Computed values

r2SCAN+rVV10 gives O1 Se1 V1 in P3m1 an avg. Bader vol. (V) of 8.8 Å3, an avg. Bader vol. (O) of 13.9 Å3 and an avg. Bader vol. (Se) of 24.0 Å3.
r2SCAN meta-GGA gives CuGaCl4 (copper gallium chloride) in Pna21 an electron density-of-states effective mass of 0.53 m_e, a conduction-band effective DOS at 300 K of 9.7e+18 cm^-3, an energy separation to the next conduction band of 0.46 eV, an effective mass of holes of 30 m_e, an effective hole mass for density of states calculations of 20 m_e and a valence band effective density of states Nv at 300 K of 2.2e+21 cm^-3.
r2SCAN meta-GGA gives C6 Co1 Er1 N6 in P63/mmc an ab-plane hole mass of 9.2 m_e and a hole effective mass along c of 2.2 m_e.
HSE06 hybrid DFT predicts that C8H20F6N4O6PRh2 in P-1 has a computed direct band gap of 1.86 eV.
r2SCAN+U predicts that LuTiO3 (lutetium titanium oxide) in Cc has an electron density-of-states effective mass of 3.6 m_e, a conduction-band effective DOS at 300 K of 1.7e+20 cm^-3, a spacing of the two lowest conduction bands in the spin channel of the CBM of 0.00 eV, an energy offset to the CBM of the other spin channel of 0.10 eV, an effective mass of holes of 22 m_e and an effective hole mass for density of states calculations of 13 m_e.
r2SCAN meta-GGA gives LaPdO3 (lanthanum palladium oxide) in R-3c a Vzz at the La nucleus of 12.8 ×10²¹ V/m², an electric field gradient asymmetry η at the lanthanum nucleus of 0.00, a magnitude of CQ(La) of 64.0 MHz, a frequency of the uppermost La NQR line of 13.7 MHz, a Vzz at the O nucleus of 13.4 ×10²¹ V/m² and an electric field gradient asymmetry η at the oxygen nucleus of 0.04.
r2SCAN+rVV10 gives C5H7Cl3O in P21/c a Vzz at the O nucleus of -15.9 ×10²¹ V/m², an electric field gradient asymmetry η at the oxygen nucleus of 0.30, a magnitude of CQ(O) of 9.84 MHz and a frequency of the uppermost O NQR line of 2.90 MHz.
r2SCAN meta-GGA predicts that CrPt6Sb (chromium platinum antimonide) in P4/mmm has a volume magnetization μ0M of 0.36 T and a DOS spin polarization at EF of 51 %.
r2SCAN+rVV10 gives NaInBr4 in P212121 a G of 6.6 GPa, a Young's modulus of 17.1 GPa, a Poisson's ratio (μ) of 0.30, a crystal density of 4.04 g/cc, a bulk modulus of 14.0 GPa and a universal elastic anisotropy index of 0.11.
HSE06 hybrid DFT predicts that LaAuOSe in P4bm has a computed direct band gap of 2.04 eV, a computed Eg^SOC of 1.97 eV and a computed min. direct gap (incl. SOC) of 1.97 eV.
r2SCAN+rVV10 predicts that TlSbSeS in P-1 has a number of electrons in occupied 6s states per Tl atom of 1.9, an occupied Tl 6s band center relative to the valence band maximum of -4.44 eV, a number of electrons in occupied 6p states per Tl atom of 1.0, a number of electrons in occupied 5s states per Sb atom of 1.8, an occupied Sb 5s band center relative to the valence band maximum of -8.73 eV and a number of electrons in occupied 5p states per Sb atom of 2.5.
r2SCAN meta-GGA predicts that intermetallic ScZr2Ag in Pmma has a DOS(EF) of 0.78 per eV per atom.
r2SCAN meta-GGA gives Bi1 Ge2 Pd9 in P4/mmm a D(EF) with spin-orbit interaction of 0.30 per eV per atom.
r2SCAN meta-GGA gives Ti3TaGa2C2 (titanium tantalum gallium carbide) in P3m1 a resistivity–mean free path product along the worst axis of 28.4 ×10⁻¹⁶ Ω m².
r2SCAN+rVV10 gives As2 Ba3 S8 in P21/c an avg. Bader vol. (Ba) of 26.8 Å3, an avg. Bader vol. (As) of 13.8 Å3 and an avg. Bader vol. (S) of 29.9 Å3.
r2SCAN meta-GGA gives La6PuO12 in R-3 a magnetic moment per atom of 0.11 μ_B/atom.
r2SCAN meta-GGA predicts that SrCrRuP2 in I-4m2 has an avg. Bader vol. (Sr) of 18.6 Å3, an avg. Bader vol. (Cr) of 11.3 Å3, an avg. Bader vol. (Ru) of 18.2 Å3 and an avg. Bader vol. (P) of 22.2 Å3.
r2SCAN meta-GGA gives Cr2FeZnN (chromium iron zinc nitride) in P4/mmm an ε″ (interband, 0.5 eV) of 18, an ε″ (interband, 0.75 eV) of 16, an ε″ (interband, 1 eV) of 20, an ε″ (interband, 1.25 eV) of 25, an ε″ (interband, 1.5 eV) of 32 and an ε″ (interband, 2 eV) of 17.
r2SCAN meta-GGA gives As1 Na1 O5 Ti1 in P21/c a compression modulus of 86 GPa.
r2SCAN meta-GGA predicts that Y2AgSe (yttrium silver selenide) in Cmcm has an average partial charge on yttrium by Bader partitioning of 1.66 e, an average partial charge on silver by Bader partitioning of -1.68 e and an average partial charge on selenium by Bader partitioning of -1.65 e.
r2SCAN meta-GGA predicts that intermetallic ZrCoIrZn in F-43m has a cell volume per atom of 15.0 Å³/atom.
HSE06 hybrid DFT gives Ba1 Cl1 Cu1 O2 in Cmcm a computed bandgap energy of 2.90 eV.
r2SCAN+rVV10 gives Fr2NaInAs2 in Ibam an avg. Bader vol. (Fr) of 44.0 Å3, an avg. Bader vol. (Na) of 10.2 Å3, an avg. Bader vol. (In) of 22.2 Å3 and an avg. Bader vol. (As) of 41.2 Å3.
r2SCAN meta-GGA predicts that intermetallic SrMg2In2 in I4/mmm has a C_abs/V of a small sphere in water (400–700 nm) of 18 μm²/μm³ and a C_abs/V of a small sphere in water (700–1350 nm) of 6.3 μm²/μm³.